Computed values

compound  symmetry  case  method  remark  result
orthorhombic Mg2Cd2S3Se  Cmmm  -  DD-RSH-CAM  -  calculated widest band gap in the vicinity of the Fermi level 1.398 eV; calculated electronic gap between occupied and empty levels 1.398 eV
monoclinic Y3Ge2Si2 (001) surface  C2/m  20.0 Å film  HSEsol  -  electron work function 3.0 eV
Ti2FePtSb2  Fdd2  Si substituting for Sb, 1 in 8  MACE-MPA-0+D3(BJ) (machine-learned potential)  -  substitutional energy 0.1 eV
tetragonal AuAg2  I4/mmm  platinum dopant on a silver site (Pt_Ag), 1 in 18  DFT (LDA)  doubtful  DOS near E_F (about ±0.4 eV) 0.245 states/eV per atom
monoclinic Mg2Pd2Ga3 (001) surface  C2/m  18.6 Å film  DFT-HSE06  -  electron work function 4.1 eV
AgGaS2  Pmn21  (100) surface, 7.8 Å film  v2-sregTM  -  E_vac − E_CBM 4.1 eV
MgTiIrRh  F-43m  neutral Mg-on-Ir antisite, 32-atom cell, from the pure elements  MACE-MPA-0 (machine-learned potential)  -  ΔE_f 2.1 eV
orthorhombic TaIr  Pmma  tungsten dopant on a tantalum site (W_Ta) (site 1 of 2), 1 in 12  HSEsol  -  DOS near E_F (about ±0.4 eV) 0.553 states/eV per atom
trigonal SrBeSbH  P3m1  -  DFT-HSE06  -  a-axis lattice constant 4.223 Å; c 4.921 Å; density ρ 4.795 g/cm^3; mean nearest-neighbour (NN) spacing 1.980 Å; closest atom–atom distance 1.458 Å
rhombohedral YPt4Ga2Al  R-3m  zinc dopant on a platinum site (Zn_Pt) (4-fold site), 1 in 16  DFT-PBEsol  -  substitutional energy 1.6 eV
La2AgAuGa4  Amm2  -  DFT-r2SCAN  -  DOS near E_F (about ±0.4 eV) 0.360 states/eV per atom; Hill-averaged shear modulus G_H 41.76 GPa; modulus of elasticity (Hill average) 106.4 GPa; alloy formation enthalpy from the Cmcm parent compounds LaAuGa2 and LaAgGa2 3.217 meV atom⁻¹; ν_VRH 0.274; speed of sound (longitudinal, polycrystalline) 3.984 km s⁻¹
monoclinic NbWSiC3  Cm  -  DFT-r2SCAN  -  DOS near E_F (about ±0.4 eV) 0.382 states/eV per atom